[HSE06 on r²SCAN geometries] underdense amorphous InGaZnO4 of density 5.53 g/cm³, In atom (bonded to 5 O at 2.07 to 2.27 Å), pristine structure from quench run 8 (remark: such values missed their lab check, which had only other elements; a learned potential made the glass): QCC C_Q for In-115 = 179 MHz
[HSE06 on r²SCAN geometries] amorphous In-Zn-O with In:Zn = 1:1, In atom (bonded to 6 O; 3.48 Å from the defect) at an O vacancy (charge 0; the missing O was bonded to 1 In and 3 Zn; nearest metals Zn at 1.4 Å, Zn at 1.8 Å, Zn at 1.9 Å, In at 2.3 Å and Zn at 3.0 Å) (remark: such values missed their lab check, which had only other elements; a learned potential made the glass; the sign means little, as η is near 1): QCC C_Q for In-115 = 257 MHz
[HSE06 on r²SCAN geometries] amorphous In-Ga-Zn oxide (In:Ga:Zn = 4:1:1), In atom (bonded to 5 O; 3.26 Å from the defect) at interstitial H (charge -1; as a hydroxyl; nearest metals In at 2.4 Å, In at 2.4 Å, In at 2.5 Å, In at 2.9 Å and Ga at 3.0 Å) (remark: such values missed their lab check, which had only other elements; a learned potential made the glass; metals trap two of the electrons, and in HSE06 such forms are almost never as stable as charge +1; includes a lasting rearrangement of the glass; the sign means little, as η is near 1): QCC C_Q for In-115 = -239 MHz
[LAK on r²SCAN geometries] amorphous In-Ga oxide (In:Ga = 1:1), In atom (bonded to 7 O; 3.23 Å from the defect) at interstitial H (charge +1; as a hydroxyl; nearest metals Ga at 2.3 Å, Ga at 2.3 Å, Ga at 2.5 Å, Ga at 2.9 Å and In at 3.2 Å) (remark: such values missed their lab check, which had only other elements; a learned potential made the glass): QCC C_Q for In-115 = -227 MHz
[r²SCAN with semicore states] amorphous indium gallium zinc oxide with an atomic ratio of In:Ga:Zn = 3:1:1, In atom (bonded to 6 O at 2.06 to 2.28 Å), pristine structure from quench run 4 (remark: such values missed their lab check, which had only other elements; a learned potential made the glass): QCC C_Q for In-115 = 242 MHz
[HSE06 on r²SCAN geometries] amorphous In-Ga-Zn oxide (In:Ga:Zn = 3:1:2), In atom (bonded to 5 O at 2.08 to 2.25 Å), defect-free, quenched sample 1 (remark: such values missed their lab check, which had only other elements; a learned potential made the glass): QCC C_Q for In-115 = -141 MHz
[HSE06 on r²SCAN geometries] amorphous In-Ga oxide (In:Ga = 2:1), In atom (bonded to 6 O; 3.70 Å from the defect) at an O vacancy holding one H (charge +1; as H on metal; the missing O was bonded to 1 In and 2 Ga; nearest metals Ga at 2.1 Å, Ga at 2.5 Å, In at 3.1 Å, Ga at 3.2 Å and Ga at 3.6 Å) (remark: such values missed their lab check, which had only other elements; a learned potential made the glass): QCC C_Q for In-115 = -130 MHz
[r2SCAN] amorphous indium gallium zinc oxide with an atomic ratio of In:Ga:Zn = 5:1:6, In atom (bonded to 5 O at 2.06 to 2.24 Å), pristine structure from quench run 2 (remark: such values missed their lab check, which had only other elements; a learned potential made the glass): QCC C_Q for In-115 = -248 MHz, EFG asymmetry parameter η = 0.33